## HfGe2TiO8 in #25
PBEsol results
D_calc: 6.207 g/cc
avg. NN distance r_NN: 1.878 Å
unit cell dimension a: 3.042 Å
b: 3.670 Å
unit-cell parameter c: 11.97 Å
average of the 4 shortest interatomic distances from the Ge site: 1.876 Å

## TaVO4 in #14
PBEsol results
D_calc: 7.512 g/cc
avg. NN distance r_NN: 1.982 Å
unit cell dimension a: 5.540 Å
b: 4.702 Å
unit-cell parameter c: 5.558 Å
∠(a, c) of the conventional cell: 115.4 deg

## Mg2PtCd in #194
PBEsol results
D_calc: 7.688 g/cc
avg. NN distance r_NN: 2.692 Å
unit cell dimension a: 4.657 Å
unit-cell parameter c: 8.190 Å
average of the 3 shortest interatomic distances from the Cd site: 2.689 Å

## TiPdNi2Ge4 in #6
PBEsol results
D_calc: 7.868 g/cc
avg. NN distance r_NN: 2.430 Å
unit cell dimension a: 5.574 Å
b: 3.564 Å
unit-cell parameter c: 5.972 Å
∠(a, c) of the conventional cell: 90.14 deg

## CaPbSn2O6 in P4/mmm
PBEsol results
D_calc: 7.263 g/cc
avg. NN distance r_NN: 2.189 Å
unit cell dimension a: 5.727 Å
unit-cell parameter c: 4.047 Å
average of the 6 shortest interatomic distances from the Sn site: 2.025 Å

## PtZn in R-3m
r2SCAN results
D_calc: 14.78 g/cc
avg. NN distance r_NN: 2.639 Å
unit cell dimension a: 2.866 Å
unit-cell parameter c: 12.33 Å
average of the 12 shortest interatomic distances from the Zn site: 2.753 Å

## HSe in #92
r2SCAN+D3(BJ) results
D_calc: 3.644 g/cc
avg. NN distance r_NN: 1.484 Å
unit cell dimension a: 4.480 Å
unit-cell parameter c: 14.53 Å
mean first-shell distance at the Se site: 1.484 Å

## ordered SnS0.5Se0.5 in #166
PBE results
D_calc: 5.480 g/cc
avg. NN distance r_NN: 2.958 Å
unit cell dimension a: 4.212 Å
unit-cell parameter c: 20.62 Å
average of the 6 shortest interatomic distances from the Sn site: 2.978 Å

## ZrSi2GeO8 in #2
r2SCAN results
D_calc: 5.165 g/cc
avg. NN distance r_NN: 1.811 Å
unit cell dimension a: 4.425 Å
b: 5.219 Å
unit-cell parameter c: 5.221 Å
average of the 6 shortest interatomic distances from the Zr site: 2.064 Å

## Cu3CoN in #160
PBE results
D_calc: 7.529 g/cc
avg. NN distance r_NN: 1.795 Å
unit cell dimension a: 5.407 Å
unit-cell parameter c: 6.889 Å
mean first-shell distance at the Cu site: 1.862 Å

## MgCd2ZnS4 in #8
r2SCAN results
D_calc: 3.964 g/cc
avg. NN distance r_NN: 2.416 Å
unit cell dimension a: 13.42 Å
b: 4.020 Å
unit-cell parameter c: 6.980 Å
∠(a, c) of the conventional cell: 99.89 deg

## NaAg2PS4 in #113
LDA results
D_calc: 3.881 g/cc
avg. NN distance r_NN: 2.235 Å
unit cell dimension a: 5.461 Å
unit-cell parameter c: 11.42 Å